Computed values

Cu$_{4}$MnTe$_{2}$Se$_{2}$ [C2]
functional: GGA-PBEsol
formation enthalpy: -0.1 eV per atom

Hf2IrSi2 [P4/mbm]
functional: r²SCAN+SOC
remark: doubtful: it includes the strain energy of another functional's geometry
formation enthalpy: -1.0 eV per atom

Mg2CuNiGe2 [Ibam]
functional: OFR2
remark: doubtful: it includes the strain energy of another functional's geometry
formation enthalpy: -0.3 eV per atom

RhAg$_{3}$Zn$_{4}$ [P4/mmm]
functional: r²SCAN
formation enthalpy: -0.2 eV per atom

Rb$_{2}$NaAs [P6$_{3}$/mmc]
functional: GGA-PBEsol
formation enthalpy: -0.3 eV per atom

Ru$_{6}$Pt [C2/m]
functional: PET-OMAD-S (machine-learned potential)
formation enthalpy: 0.1 eV per atom

kusachiite (copper bismuth oxide)
functional: r²SCAN+rVV10
remark: not the ground state
formation enthalpy: -1.2 eV per atom

HfTiSi4 [Pmma]
functional: HSE06
remark: doubtful: it includes the strain energy of another functional's geometry
formation enthalpy: -0.6 eV per atom

MgAg$_{2}$TiS$_{4}$ [I$\bar{4}$]
functional: r²SCAN
formation enthalpy: -1.0 eV per atom

W$_{3}$SeS$_{5}$ [Cm]
functional: LDA
remark: doubtful: it includes the strain energy of another functional's geometry
formation enthalpy: -0.9 eV per atom

Au$_{3}$In$_{4}$Sb$_{2}$ [Immm]
functional: HSE06
remark: doubtful: it includes the strain energy of another functional's geometry
formation enthalpy: -0.2 eV per atom

TiNb$_{5}$CoNi$_{5}$ [Imm2]
functional: r²SCAN
formation enthalpy: -0.2 eV per atom

Zn$_{4}$SeTe$_{3}$ [Cm]
functional: GGA-PBEsol
formation enthalpy: -0.4 eV per atom

BeTlCl$_{3}$ [C2/m]
functional: r²SCAN+rVV10
formation enthalpy: -1.6 eV per atom

LiAgSc2Se4 [I-4]
functional: PET-OMAD-S (machine-learned potential)
formation enthalpy: -1.2 eV per atom

CdZnHg2Se3Te [Cm]
functional: HSE06
formation enthalpy: -0.5 eV per atom

TiTaNi2Al2Si2 [Pmm2]
functional: HSE06
formation enthalpy: -0.3 eV per atom

CaCu$_{3}$ [R$\bar{3}$m]
functional: PET-MAD-S 1.6 (machine-learned potential)
formation enthalpy: -0.1 eV per atom

Sc$_{5}$GeS$_{5}$ [C2/m]
functional: r²SCAN+D3(BJ)-ATM
formation enthalpy: -2.1 eV per atom

ZrPtSi [Pnma]
functional: r²SCAN
formation enthalpy: -1.2 eV per atom

HfAuIn [Cmcm]
functional: GGA-PBEsol
formation enthalpy: -0.3 eV per atom

LaFeSi2 [Cmcm]
functional: rVV10
remark: doubtful: it includes the strain energy of another functional's geometry
formation enthalpy: -0.6 eV per atom

K$_{2}$HfZrO$_{6}$ [Cm]
functional: r²SCAN
formation enthalpy: -2.7 eV per atom

Cd$_{6}$S$_{4}$TeSe [C2]
functional: MS0
remark: doubtful: it includes the strain energy of another functional's geometry
formation enthalpy: -0.4 eV per atom